Calculated properties

DFT-r2SCAN predicts that In3Ga2AlP6(100) surface in C2, no. 5 (12.0-Å-thick slab) has an ionization potential of 5.60 eV.